Calculated properties

oxidation of the Ge–Si bond in Ge(OSiH3)3-SiH3 (a cluster model of SiGe beneath its native oxide) by HO2⁻ in aqueous solution, 1 M etchant, +3 explicit H2O, multi-step oxidation
functional: B3LYP-D4/C-PCM
remark: this method missed its lab check; another path, with a much lower barrier, may be taken instead; ωB97M-V's barriers for Ge and SiGe are far above those from measured etch rates
free energy rise between the two structures that determine the ωB97M-V barrier (25 °C): 36.7 kJ/mol

H interstitial in amorphous In-Ga-Zn-O (In:Ga:Zn = 1:3:6), -1 charge state, OH with O bonded to Zn×3 (1.95/2.00/2.33 Å), d(H···O) = 2.0 Å to the next O
functional: r2SCAN meta-GGA
remark: a learned potential made the glass; this method's wavenumbers just missed their lab check
calculated harmonic O-H stretch frequency: 3520 cm^-1
O–H bond distance: 0.976 angstrom
Bader charge of H: 0.59 e

Fe–Ni pair (neutral atoms, isolated), lowest state found, head-on (180° c.m. scattering), c.m. energies
functional: scalar-relativistic r²SCAN
remark: not checked against measurements
internuclear separation at closest approach for E = 1 eV: 1.583 angstrom
internuclear separation at closest approach for E = 3 eV: 1.500 angstrom
internuclear separation at closest approach for E = 10 eV: 1.341 angstrom
internuclear separation at closest approach for E = 30 eV: 1.149 angstrom
internuclear separation at closest approach for E = 100 eV: 0.920 angstrom
internuclear separation at closest approach for E = 300 eV: 0.715 angstrom

O at an interstitial site in a-InGaZnO4, at a site where it rests at charge 0 as a peroxide ion, with O bonded to Ga at 2.05 Å, and O bonded to In at 2.15 Å, In at 2.21 Å, In at 2.65 Å
functional: HSE06 hybrid DFT
remark: a learned potential made the glass; not checked against measurements, and a related check on crystals missed; the RPA puts such levels lower in energy; one site in one model
E_c − ε(2-/0): 0.74 eV

the gas-phase dissociative electron attachment e⁻ + RuMeF → RuF⁻ + CH3
functional: PBE0-D3(BJ)//ωB97X-D3(BJ)
remark: not checked against measurements
0 K thermochemical limit for the reaction: 1.28 eV

amorphous GaZnO_x (Ga/Zn = 1/1), O vacancy (charge +1; the missing O was bonded to 2 Ga and 1 Zn; nearest metals Ga at 1.9 Å, Ga at 1.9 Å, Ga at 3.5 Å, Ga at 3.6 Å and Zn at 3.6 Å)
functional: LAK on r²SCAN geometries
remark: not checked against measurements; a learned potential made the glass; the structure isn't a minimum in HSE06; this form is never the stable one in HSE06
overall ESR hyperfine broadening from In, Ga and H nuclei (standard deviation σ): 65.3 mT
second-moment width √M_2 of the full In, Ga and H ESR hyperfine envelope omitting the nucleus with the largest share of M_2: 22.3 mT
fractional spin participation ratio in a supercell of approximately 160 atoms: 0.046

acac adsorbed on Al/Sc-terminated Al3Sc(111), acac: acetylacetonate
functional: RPBE//rev-vdW-DF2
remark: the same calculation in rev-vdW-DF2 missed its lab check
formation energy E_f with respect to gaseous CH4, H2O and H2: 5.01 eV

4-formula-unit SrTiO3 perovskite supercell with 1 Hf substituted for Ti, zero-stress equilibrium geometry, P1 symmetry
functional: r²SCAN+rVV10
remark: not checked against measurements; its symmetry isn't settled
effective number of neighbours coordinating hafnium: 6
Δr_max(Hf) from the ideal site: 0.02 angstrom
average bond length at the Ti sites: 1.950 angstrom
shortest Ti bond length: 1.858 angstrom
effective number of neighbours coordinating titanium: 5.8
Δr_max(Ti) from the ideal site: 0.12 angstrom

self-supporting (101)-cut sheet of tetragonal anatase (I41/amd) TiO2 made up of 4 layers of cations, 2×1 in-plane cell, uptake of 2 H2O per face per 39 Å²
functional: r²SCAN+rVV10
remark: not checked against measurements
average bond length d_avg in cation layer 1 from the surface (mean of both sides of the slab): 1.939 angstrom
average bond length d_avg in cation layer 2 from the surface (mean of both sides of the slab): 1.944 angstrom

rutile TiO2 with 1 Ge for Ti in 8 formula units, (001) film at 0% biaxial strain, space group C2/m
functional: DFT-LDA
remark: not checked against measurements
computed band gap: 1.80 eV

La-doped anatase TiO2 with 2 La substituting for Ti and 1 oxygen vacancy per 12 formula units, lowest-energy config. found, stress = 0, SG P1, ideal anatase axes, a ≤ b, single domain, const. strain, T = 0 K
functional: r²SCAN+rVV10 with PBEsol's Born charges and ε∞
remark: this method missed its lab check; the anatase cell is partly reconstructed
large-signal permittivity along a over ±1 MV/cm: 30.0
induced polarization P_ind (1 MV/cm, E ∥ a, stiffer sense): 2.56 μC/cm2
ESD at 1 MV/cm along a (stiffer bias polarity): 1.28 J/cm³
induced polarization P_ind (1 MV/cm, E ∥ a, softer sense): 2.57 μC/cm2
dielectric energy density under 1 MV/cm applied in the more polarizable sense along a: 1.29 J/cm³

the reaction CH3C* + O* → CH2C* + OH* on Mo(321)
functional: RPBE//rev-vdW-DF2
activation energy E_a (reference: reactants adsorbed separately): 1.25 eV

Sr-doped polar orthorhombic HfO2 (Pca2₁) with Sr on 3.12% of cation sites and charge-compensating vacancies on 1.56% of O sites, cell and ions relaxed to zero stress, single Hf31SrO63 SQS cell, single-domain state, 1 along the long axis, 3 along P measured from the fluorite phase
functional: HSE06 hybrid DFT
remark: not checked against measurements
stiffness coefficient C11: 360 GPa
stiffness coefficient C22: 396 GPa
stiffness coefficient C33: 395 GPa
stiffness coefficient C23: 126 GPa
stiffness coefficient C13: 104 GPa
stiffness coefficient C12: 136 GPa

complexation of aqueous [Ti(OH)4(H2O)2] by HF to form [TiF(OH)3(H2O)2] with loss of H2O
functional: ωB97M-V/C-PCM//B3LYP-D4 with no outer waters
remark: not checked against measurements, and ωB97M-V/SMD's mean absolute error on binding constants is 8.1 log units
logarithm of the equilibrium constant (log_10 K) at 25 °C: 11.8

an isolated pair of neutral Rb and Mo atoms, lowest electronic state found, head-on collision, by centre-of-mass energy
functional: scalar-relativistic MP2
remark: not checked against measurements
internuclear separation at closest approach for E = 10 eV: 1.743 angstrom
internuclear separation at closest approach for E = 30 eV: 1.461 angstrom
internuclear separation at closest approach for E = 100 eV: 1.162 angstrom
internuclear separation at closest approach for E = 300 eV: 0.907 angstrom
internuclear separation at closest approach for E = 1000 eV: 0.646 angstrom
internuclear separation at closest approach for E = 3000 eV: 0.463 angstrom

the Si vacancy on Si/Zr-terminated CuAl2-type Zr2Si(101), ideal cut, lowest-energy termination
functional: DFT (PBEsol)
remark: the same calculation in r2SCAN missed its lab check on pure metals' adatoms; this ideal face wouldn't be stable in equilibrium; the path runs obliquely to this direction
barrier height for migration along the [-1-11] direction: 2.11 eV
total activation energy of diffusion (E_form + E_mig) in the [-1-11] direction, stoichiometric crystal at 300 °C: 3.32 eV
E_m⊥, migration barrier perpendicular to the [-1-11] direction: 2.11 eV
diffusion activation energy Q = E_f + E_m across [-1-11], stoichiometric crystal at 300 °C: 3.32 eV

copper dialuminide in I4/mcm, random distribution of interstitial hydrogen, c = 2.9/100 per lattice site, no phonons, direction-averaged
functional: r²SCAN + Kubo-Greenwood on PBEsol geometries
remark: not checked against measurements; over 15% unsure, as the sampled cells differ
residual resistivity ρ_0: 7.6 μΩ·cm
ρ_res/c (c = defect concentration): 2.7 μΩ cm per % of sites

layer of adsorbed C5H7O2 on a Rh(211) slab, 1.78 nm² cell, acac: acetylacetonate
functional: RPBE//rev-vdW-DF2
remark: not checked against measurements
mean energy of formation per adspecies at a surface density of 3.9 nm⁻², relative to CH4(g), H2O(g) and H2(g): 7.25 eV

molybdenum disilicide in I4/mmm, Ru solute, element-rich limits at μ_i = μ_i(pure element) or where a vacancy formation energy reaches zero, other compounds neglected
functional: PBEsol on r²SCAN geometries
remark: not checked against measurements; may not be converged with the cell's size; this route is in doubt
equilibrium interstitial diffusion activation energy Q in the Mo-rich limit, measured from its lowest-energy site: 7.08 eV
equilibrium interstitial diffusion activation energy Q in the Si-rich limit, measured from its lowest-energy site: 8.88 eV

P–Cs pair (neutral atoms, isolated), most stable electronic state found, E = 0 for the dissociated atoms
functional: scalar-relativistic Hartree-Fock
remark: not checked against measurements
pair interaction energy at an interatomic distance of 0.25 Å: 8621.4 eV
pair interaction energy at an interatomic distance of 0.3 Å: 5751.5 eV
pair interaction energy at an interatomic distance of 0.35 Å: 3916.8 eV
pair interaction energy at an interatomic distance of 0.4 Å: 2748.6 eV
pair interaction energy at an interatomic distance of 0.45 Å: 2000.8 eV
pair interaction energy at an interatomic distance of 0.5 Å: 1505.7 eV

wurtzite AlN with Lu on 16.7% of the cation sites, (0001) film at 0% biaxial strain, one quasi-random Al40Lu8N48 cell
functional: DFT-LDA
remark: the same calculation in r2SCAN+rVV10 missed its lab check
ε_xx^∞ (x ⊥ c): 4.97
high-frequency dielectric constant parallel to the c axis: 5.18

methylated amorphous SiO2 (a model of SiOCH), with 2.8 Si-CH3 and 1.4 OH per nm², reaction Ru(acac)2(CO)2 → Ru(acac)2(CO)* + CO (Ru(acac)2(CO)2 = bis(acetylacetonato)dicarbonylruthenium) at a full inhibitor layer of (dimethylamino)trimethylsilane (bound by SiMe3(NMe2) + H* → SiC3H9* + C2H7N; 0.7 per nm²), 1.45 nm² cell, gas at 10 Pa
functional: transition-state theory on HSE06-D3(BJ)//r²SCAN+rVV10
remark: not checked against measurements; one patch of a glass that a learned potential made; the slab may have a lower form; with estimated vibrations
log10 of the rate constant from the adsorbed state in s⁻¹ at 250 °C: -7.2

adsorbed AlHF on Al/Rh-terminated RhAl(110)
functional: r²SCAN+rVV10//rev-vdW-DF2
remark: the same calculation in rev-vdW-DF2 missed its lab check; a bond is so stretched that an adsorbate may be little more than its pieces
reaction energy for formation from Al(s) and HF(g): -3.45 eV

silicon carbide in F-43m, C PKA, single 20.6 eV recoil event, 4 Si nearest neighbours, 184-atom supercell at 0 K, initial velocity ~3° from [111] and 68° from the vector to one of those neighbours, aimed to miss the Si atom 3.2 Å ahead by 1.6 Å
functional: r²SCAN molecular dynamics
instantaneous KE of the primary recoil (t = 2.47 fs): 18.99 eV
instantaneous KE of the primary recoil (t = 3.72 fs): 17.60 eV
instantaneous KE of the primary recoil (t = 5 fs): 16.08 eV
instantaneous KE of the primary recoil (t = 7.71 fs): 12.52 eV
instantaneous KE of the primary recoil (t = 10.72 fs): 8.27 eV
instantaneous KE of the primary recoil (t = 16.45 fs): 4.63 eV